formula & symmetry & method & enthalpy of formation [eV per atom] \\
\hline
Cs2KAlCl6 & Fm-3m & GGA-PBEsol & -1.91 \\